First-principles data

At the DD-PBE0 on HSE06 geometries level, an Ag-on-Si substitution in beta-silicon carbide (3C polytype, charge -1, spin 1, about C3v symmetry, nucleus: Ag with 4 C at 2.12 to 2.15 Å, part of the defect, 2.15 Å from the atom with the most spin) shows a net spin on the atom (in its Voronoi cell) of 0.338 electrons.

At the r2SCAN on HSE06 geometries level, In on Hf's site next to interstitial Li in monoclinic HfO2 [P21/c] (charge -1, spin 1/2, about C1 symmetry, nucleus: Hf with 7 O at 2.04 to 2.24 Å, 3.31 Å from the atom with the most spin) (remark: this charge is never the stable one) shows a net spin on the atom (in its Voronoi cell) of 0.036 electrons.

According to PBEsol on HSE06 geometries, a B-on-Si substitution next to a P-on-Si substitution in zircon-type hafnium silicate (charge -1, spin 1/2, about C1 symmetry, nucleus: Si with 4 O at 1.62 to 1.63 Å, 5.49 Å from the atom with the most spin) (remark: this charge is never the stable one) has a net spin on the atom (in its Voronoi cell) of 0.001 electrons.

At the DD-PBE0 on HSE06 geometries level, an Al-on-La substitution next to an Al-on-La substitution in hexagonal lanthanum oxide [P-3m1, trigonal] (charge +1, spin 1/2, about C1 symmetry, nucleus: La with 7 O at 2.35 to 2.88 Å, 2.75 Å from the atom with the most spin, mean of 2 alike) shows a net spin on the atom (in its Voronoi cell) of -0.004 electrons.